DFT results

| Compound | Symmetry | Case | Method | Remark | Top optical phonon [cm-1] |
|---|---|---|---|---|---|
| GePbN₂O | No. 8 | - | GGA-PBEsol | without LO-TO splitting | 739 |
| YHCl₂ | No. 194 | - | rVV10 | without LO-TO splitting | 1216 |
| W₂RuIr | No. 139 | - | SevenNet-l3i5 (machine-learned potential) | without LO-TO splitting | 162 |
| NbMo₂C | No. 63 | fixed NbV₂C cell | GGA-PBEsol | without LO-TO splitting | 631 |
| Na₃TeF | No. 221 | +2.4% strain applied along the [111] axis | r2SCAN+D4 | without LO-TO splitting | 239 |
| Hf2VMo2 | R-3m | +2.4% uniaxial strain along [11-20] | PET-OMAD-S (machine-learned potential) | without LO-TO splitting | 223 |
| Mg₂Cd₃SeS₄ | No. 8 | - | r²SCAN | without LO-TO splitting | 348 |
| CaRh₂TlPb | No. 107 | P = 5 GPa | HSE | without LO-TO splitting | 217 |
| Zr₃Nb₃Ir₂ | No. 25 | - | SevenNet-0 (machine-learned potential) | without LO-TO splitting | 229 |
| Zr₂N₂Se | No. 194 | +0.5% (0001) biaxial strain | HISS | without LO-TO splitting | 703 |
| ScIn3BN5 | R3m | - | r²SCAN | without LO-TO splitting | 1180 |
| Zr₃NbSi₄ | No. 6 | - | GGA-PBEsol | without LO-TO splitting | 420 |
| Sc₆Bi₂SbS₃ | No. 12 | +1.6% strain applied along the [010] axis | r²SCAN | without LO-TO splitting | 294 |
| In₂Al₅Sb₇ | No. 160 | - | r²SCAN | without LO-TO splitting | 328 |
| CdPbS2 | R3m | on the lattice of CdHgS2 | r²SCAN | without LO-TO splitting | 341 |
| NaScCdH6 | P-6 | - | BLYP | without LO-TO splitting | 1360 |